Calculated properties

1. D024 ZrPd3 (P63/mmc): r²SCAN DOS within ~0.4 eV of EF 0.186 states/eV per atom
2. WTi2S6 (P-31m): PBEsol V/N 18 Å3/atom
3. Co4PtNi2 (R3m), (11-20) surface, 5.1 Å film: MACE-MPA-0 (machine-learned potential) surface energy γ 2.2 J/m²
4. TiW3 (Fm-3m), neutral Ti-on-W antisite (next to 8 W), 32-atom cell, W-rich: r2SCAN+SOC E_f 0.8 eV
5. Pt8Sn (I4/mmm), (001) surface, 5.9 Å film: PET-MAD-S 1.6 (machine-learned potential) surface energy γ 1.8 J/m²
6. Hf4C2SbTe (P-6m2), boron on the carbon site, on 1 of 8 sublattice sites: PBEsol DOS within ~0.4 eV of EF 0.339 states/eV per atom
7. Ga4Al2P4SbAs (Cmmm): r²SCAN (remark: doubtful: the cell and its end members may not have kept one structure) mixing energy relative to Ga2AlP2As and Ga2AlP2Sb in the I4/mmm structure 9.009 meV/atom
8. Rb2TlBr3 (Immm), (001) face, 7.2 Å slab: PBEsol conduction band minimum below the vacuum level 1.3 eV
9. MgLaRhSi2 (I-4m2), (100) face, 10.3 Å slab: r²SCAN mean distance to the closest neighbouring atom 2.591 angstrom, distance between the top and bottom atomic planes of the slab 8.581 angstrom, shortest interatomic distance 2.377 angstrom
10. PtBi2Se (R-3m), (11-20) surface, 4.0 Å film: SevenNet-0 (machine-learned potential) surface energy γ 0.4 J/m²
11. La2Cu2O5 (P42/m): r²SCAN lattice parameter along the a axis 6.632 angstrom, unit-cell edge length c 5.556 angstrom
12. HfZr2C3 (P-3m1), (10-10) face, 14.2 Å slab: PBEsol DOS within ~0.2 eV of EF 0.376 states/eV per atom
13. Hg2TeBr3 (P2_1/c), neutral interstitial lithium atom, 24 atoms per supercell, pure elements as reference: rVV10 E_f -1.5 eV
14. PbSnTe2 (R3m), (11-20) face, 4.4 Å slab: vdW-DF2 (remark: doubtful: it includes the strain energy of another functional's geometry) surface energy γ 0.2 J/m²
15. TaNbO5 (P2/m), neutral niobium self-interstitial, 28 atoms per supercell, pure elements as reference: OFR2 (remark: doubtful: it includes the strain energy of another functional's geometry) E_f 0.6 eV
16. CoPdAu2Sn4 (C2/m), (010) surface, 4.1 Å film: r²SCAN mean distance to the closest neighbouring atom 2.568 angstrom, distance between the top and bottom atomic planes of the slab 3.208 angstrom, shortest interatomic distance 2.491 angstrom
17. SiS (Cmc21), sheet, 2 layers: r²SCAN conduction band minimum below the vacuum level 4.7 eV
18. AgInS2 (Pna2_1): r²SCAN formation energy -0.6 eV per atom
19. NbCoAl (Pnma), (100) face, 6.0 Å slab: HSE06 DOS within ~0.2 eV of EF 0.630 states/eV per atom
20. ScNbB3 (Cmcm), neutral boron self-interstitial, 50-atom supercell: r2SCAN+SOC DOS within ~0.4 eV of EF 0.266 states/eV per atom
21. PdNi3B2 (Fmm2): HSE06 DOS within ~0.4 eV of EF 0.320 states/eV per atom
22. Sc3Co8Sn (P3m1), ruthenium on the cobalt site (site 1 of 4), on 1 of 24 sublattice sites: PBEsol substitution energy 0.0 eV
23. SrCa4S5 (C2/m): mTASK hole eff. mass (directional harmonic avg.) 0.624 mₑ
24. Ta2NbCN2 (P3m1), (11-20) face, 7.4 Å slab: PBEsol DOS within ~0.2 eV of EF 0.579 states/eV per atom